Crystal & Space group & System & Method & Remark & Electron affinity [eV] \\
\hline
Sn2S3Se & C2/m & sheet, 2 layers & DFT (LDA) & - & 5.35 \\
TeSe$_2$ & R$\bar{3}$m & ultrathin sheet, 3 layers & HISS & - & 5.15 \\
RhTeBr & P2$_1$/m & ultrathin sheet, 4 layers & r2SCAN+rVV10 & - & 5.48 \\
Sr3Al2O6 & I4/mmm & (101) surface, 3.7 Å film & r2SCAN+D4 & - & 1.83 \\
HgSbAs(11$\bar{2}$0) slab & P3m1 & 9.9 Å film & DFT-r2SCAN & - & 3.96 \\
Fr2Zn2Te3 & C2/m & (010) surface, 11.2 Å film & DFT-r2SCAN & doubtful: the cell's symmetry or starting geometry may have kept it from a lower structure & 2.25 \\
Zr$_2$TiS$_4$Se$_2$ & Cm & ultrathin sheet, 1 layer & HSE06+D3(BJ) & doubtful & 5.16 \\
In$_2$GaAlTe$_4$(100) slab & I$\bar{4}$2m & 4.1 Å film & N12 & - & 4.20 \\
RbInP(010) slab & C2/m & 4.2 Å film & DFT-r2SCAN & - & 1.52 \\
InAl$_2$P$_2$Sb(100) slab & I$\bar{4}$m2 & 8.2 Å film & LAK & - & 3.90 \\
Pb2SeTe & C2/m & (010) surface, 4.4 Å film & BEEF-vdW & - & 3.66 \\
Ge$_3$O$_4$(010) slab & Pbam & 8.4 Å film & DFT-HSE06 & - & 3.54 \\
Si$_2$Te & Cmcm & ultrathin sheet, 1 layer & HLE17 & - & 4.81 \\
ullmannite-type IrSbSe(001) slab & - & 6.2 Å film & DFT-PBEsol & - & 4.50 \\
ULa$_2$O$_6$(11$\bar{2}$0) slab & P$\bar{3}$m1 & 3.9 Å film & DFT-PBEsol & - & 3.16 \\
InAlS3 & - & P substituting for S (site 1 of 3) in a sheet, 1 in 24 & DFT (LDA) & doubtful & 5.97 \\
CaZnTeO$_5$(110) slab & C2/c & 10.1 Å film & BEEF-vdW & - & 4.12 \\
CsMnInCl$_6$(11$\bar{2}$0) slab & P312 & 9.8 Å film & optB88-vdW & - & 4.09 \\
Na$_2$Li$_2$PbSb$_2$(0001) slab & R$\bar{3}$m & 8.4 Å film & MS2 & - & 1.84 \\
Sr$_4$CaS$_5$(100) slab & I4/mmm & 4.2 Å film & BLYP & - & 1.84 \\
MgCd3Zn2S6 & - & (10-10) film, about 12 Å thick ({11-20} on the underlying hexagonal axes), with Te for the outermost S & WC & - & 3.85 \\
Ti$_2$GeO$_6$(001) slab & P4$_2$/mnm & 4.4 Å film & DFT-PBEsol & - & 3.80 \\
Hg$_2$ZnTe$_3$(100) slab & I$\bar{4}$m2 & 11.2 Å film & DFT-HSE06 & - & 4.03 \\
Na$_4$CdAs$_2$(11$\bar{2}$0) slab & R$\bar{3}$m & 12.8 Å film & DFT (LDA) & - & 3.61 \\